Simulation summary

Calculations on ordered Sr$_{0.5}$Ca$_{0.5}$Mg (space group P4/mmm) with DFT (r2SCAN) yield an imaginary dielectric function ε$_2$ (interband only) at 0.5 eV of 30, an imaginary dielectric function ε$_2$ (interband only) at 0.75 eV of 10, an imaginary dielectric function ε$_2$ (interband only) at 1 eV of 13, an imaginary dielectric function ε$_2$ (interband only) at 1.25 eV of 9.9, an imaginary dielectric function ε$_2$ (interband only) at 1.5 eV of 7.9 and an imaginary dielectric function ε$_2$ (interband only) at 2 eV of 9.6.

Calculations on La2 Ni3 Rh1 Sb4 (space group P-4m2) with DFT (r2SCAN) yield an imaginary dielectric function ε$_2$ (interband only) at 0.5 eV of 50, an imaginary dielectric function ε$_2$ (interband only) at 0.75 eV of 38, an imaginary dielectric function ε$_2$ (interband only) at 1 eV of 29, an imaginary dielectric function ε$_2$ (interband only) at 1.25 eV of 20, an imaginary dielectric function ε$_2$ (interband only) at 1.5 eV of 21 and an imaginary dielectric function ε$_2$ (interband only) at 2 eV of 15.

With DFT (r2SCAN), we obtain for Ti6IrTe2 (space group P-62m) an imaginary dielectric function ε$_2$ (interband only) at 3 eV of 19 and an imaginary dielectric function ε$_2$ (interband only) at 5 eV of 7.6.

Calculations on C1 Ca3 Ir2 (space group C2/c) with DFT (r2SCAN) yield an imaginary dielectric function ε$_2$ (interband only) at 0.5 eV of 52, an imaginary dielectric function ε$_2$ (interband only) at 0.75 eV of 18, an imaginary dielectric function ε$_2$ (interband only) at 1 eV of 13, an imaginary dielectric function ε$_2$ (interband only) at 1.25 eV of 11, an imaginary dielectric function ε$_2$ (interband only) at 1.5 eV of 9.6 and an imaginary dielectric function ε$_2$ (interband only) at 2 eV of 9.1.

With DFT (r2SCAN), we obtain for Al2 Ca1 Ir2 (space group P4/mbm) an imaginary dielectric function ε$_2$ (interband only) at 3 eV of 9.7 and an imaginary dielectric function ε$_2$ (interband only) at 5 eV of 8.8.

Calculations on Ag4 Ga3 Ge1 Sr2 (space group P-4m2) with DFT (r2SCAN) yield an imaginary dielectric function ε$_2$ (interband only) at 0.5 eV of 76, an imaginary dielectric function ε$_2$ (interband only) at 0.75 eV of 58, an imaginary dielectric function ε$_2$ (interband only) at 1 eV of 36, an imaginary dielectric function ε$_2$ (interband only) at 1.25 eV of 31, an imaginary dielectric function ε$_2$ (interband only) at 1.5 eV of 21 and an imaginary dielectric function ε$_2$ (interband only) at 2 eV of 12.

Calculations on Ca1 Pd5 Sc4 (space group P4/mmm) with DFT (r2SCAN) yield an imaginary dielectric function ε$_2$ (interband only) at 3 eV of 4.8 and an imaginary dielectric function ε$_2$ (interband only) at 5 eV of 12.

Calculations on Mo1 Sb2 Zr6 (space group P-62m) with DFT (r2SCAN) yield an imaginary dielectric function ε$_2$ (interband only) at 3 eV of 15 and an imaginary dielectric function ε$_2$ (interband only) at 5 eV of 10.